Simulation summary

[r²SCAN with HSE06 band edges] luzonite-type Ga₀.₇₅Al₀.₂₅As, Ag interstitial (Agᵢ), ordered alloy, at the chemical-potential limit that minimizes the defect formation energy, μ_Ag = 0 eV referenced to the element (remark: a lower state may be missing; the guest may have taken a host atom's site; not checked against measurements): formation energy at the VBM for charge state -1 = 4.21 eV
[r²SCAN+rVV10 with HSE06 band edges] rhombohedral Bi2Te3 (space group R-3m), Re on Bi's site, in the growth that favours it most, with chemical potentials relative to the elements of 0 eV for Re and -0.3 eV for Bi (remark: not checked against measurements): formation energy at the VBM for charge state +1 = 1.52 eV, formation energy at the VBM for charge state 0 = 2.22 eV, formation energy at the VBM for charge state -1 = 3.13 eV, formation energy at the VBM for charge state -2 = 4.17 eV, formation energy with the Fermi level at midgap = 1.94 eV
[r²SCAN with HSE06 band edges] β-yttrium fluoride, Ca-for-Y substitution (Ca_Y), best-case growth conditions for incorporation, μ_Ca = -10.54 eV and μ_Y = -14.71 eV with the elemental standard states as zero (remark: not checked against measurements): formation energy at the VBM for charge state -1 = 3.25 eV, formation energy with the Fermi level at midgap = -1.87 eV
[r²SCAN with HSE06 band edges + a hydrogenic model with r²SCAN's band mass] Ga7AlAs8 (space group F-43m), Ge on Ga's site, an ordered alloy, on the 4a site with 4 As neighbours at a mean 2.46 Å, in the growth that favours it most, with chemical potentials relative to the elements of -0.05 eV for Ge and -0.83 eV for Ga (remark: not checked against measurements): formation energy at the VBM for charge state 0 = 1.08 eV
[r²SCAN with HSE06 band edges] ordered Mg₀.₁₂₅Zn₀.₈₇₅Se (space group F-43m, cubic), Hf-for-Mg substitution (Hf_Mg), ordered alloy, at the chemical-potential limit that minimizes the defect formation energy, μ_Hf = -1.25 eV and μ_Mg = -1.24 eV referenced to the elements (remark: not checked against measurements): formation energy at the VBM for charge state +2 = -1.46 eV, formation energy with the Fermi level at midgap = 1.04 eV
[r²SCAN with HSE06 band edges] MgZn3Se4 (space group P-43m), Si on Mg's site, an ordered alloy, in the growth that favours it most, with chemical potentials relative to the elements of 0 eV for Si and -2.1 eV for Mg (remark: not checked against measurements): formation energy at the VBM for charge state +2 = -1.66 eV, formation energy at the VBM for charge state 0 = 2.19 eV, formation energy at the VBM for charge state -1 = 5.20 eV, formation energy at the VBM for charge state -2 = 8.20 eV
[r²SCAN+rVV10 with HSE06 band edges] ordered Mg₀.₅Zn₀.₅Se (space group P-4m2, tetragonal), Mn-for-Mg substitution (Mn_Mg), ordered alloy, at the chemical-potential limit that minimizes the defect formation energy, μ_Mn = -1.79 eV and μ_Mg = -2.75 eV referenced to the elements (remark: the defect may not keep this charge in a larger cell; not checked against measurements): formation energy at the VBM for charge state +2 = -0.20 eV, formation energy at the VBM for charge state -1 = 3.94 eV
[r²SCAN with HSE06 band edges] ordered Mg₀.₅Zn₀.₅O (space group Pmc2₁, orthorhombic), Ru-for-Mg substitution (Ru_Mg), ordered alloy, at the chemical-potential limit that minimizes the defect formation energy, μ_Ru = 0 eV and μ_Mg = -4.15 eV referenced to the elements (remark: the host itself is unstable; the chemical potentials are unsure; not checked against measurements): formation energy at the VBM for charge state +2 = -1.92 eV, formation energy at the VBM for charge state +1 = -0.21 eV, formation energy at the VBM for charge state 0 = 2.73 eV, formation energy at the VBM for charge state -1 = 6.94 eV, formation energy with the Fermi level at midgap = 1.72 eV
[HSE06] YAG garnet, As-for-Y substitution (As_Y), atoms exchanged with reservoirs of the pure elements (remark: a hybrid suits this metal reservoir poorly; not checked against measurements): formation energy at the VBM for charge state -2 = 18.36 eV
[r²SCAN with HSE06 band edges] ferroelectric lithium tantalate, Ni-for-Ta substitution (Ni_Ta), best-case growth conditions for incorporation, μ_Ni = -1.31 eV and μ_Ta = -8.51 eV with the elemental standard states as zero (remark: a lower state may be missing; not checked against measurements): formation energy at the VBM for charge state -5 = 21.34 eV
[r²SCAN+rVV10 with HSE06 band edges] ordered AlSb₀.₅As₀.₅ (space group P-4m2, tetragonal), Y-for-Al substitution (Y_Al), ordered alloy, at the chemical-potential limit that minimizes the defect formation energy, μ_Y = -2.46 eV and μ_Al = 0 eV referenced to the elements (remark: not checked against measurements): formation energy at the VBM for charge state 0 = 2.02 eV, formation energy with the Fermi level at midgap = 2.02 eV
[r²SCAN with HSE06 band edges] rhombohedral barium titanate (space group R3m, rhombohedral), Rh-for-Ti substitution (Rh_Ti), best-case growth conditions for incorporation, μ_Rh = -0.9 eV and μ_Ti = -8.59 eV with the elemental standard states as zero (remark: not checked against measurements): formation energy at the VBM for charge state +2 = -2.09 eV, formation energy at the VBM for charge state +1 = -1.06 eV, formation energy at the VBM for charge state 0 = 0.34 eV, formation energy at the VBM for charge state -1 = 1.92 eV, formation energy at the VBM for charge state -2 = 5.32 eV, formation energy with the Fermi level at midgap = -0.06 eV
[r²SCAN with HSE06 band edges] hafnium oxide (space group Pca2₁, orthorhombic), P interstitial (Pᵢ), at the chemical-potential limit giving the lowest formation energy, Δμ(P) = 0 eV (elemental reference) (remark: a lower state may be missing; the guest may have taken a host atom's site; not checked against measurements): formation energy at the VBM for charge state -3 = 18.28 eV
[r²SCAN with HSE06 band edges] alpha-quartz GeO2 (space group P3121), Be on Ge's site, in the growth that favours it most, with chemical potentials relative to the elements of -4.99 eV for Be and -3.08 eV for Ge (remark: not converged with the cell's size; not checked against measurements): formation energy at the VBM for charge state +3 = 0.19 eV, formation energy at the VBM for charge state +2 = 1.19 eV
[r²SCAN with HSE06 band edges] InAl3P4 (space group P-43m), Ce on Al's site, an ordered alloy, in the growth that favours it most, with chemical potentials relative to the elements of -2.81 eV for Ce and -0.74 eV for Al (remark: the defect may not keep this charge in a larger cell; not checked against measurements): formation energy at the VBM for charge state +2 = 2.35 eV, formation energy at the VBM for charge state -2 = 8.14 eV
[r²SCAN+rVV10 with HSE06 band edges] 3R-MoS2 (space group R3m), I on S's site, on the 3a site with 3 Mo neighbours at a mean 2.40 Å, in the growth that favours it most, with chemical potentials relative to the elements of -1.06 eV for I and -1.49 eV for S (remark: not converged with the cell's size; not checked against measurements): formation energy at the VBM for charge state +1 = 1.14 eV, formation energy at the VBM for charge state 0 = 2.16 eV, formation energy at the VBM for charge state -1 = 3.49 eV, formation energy with the Fermi level at midgap = 1.85 eV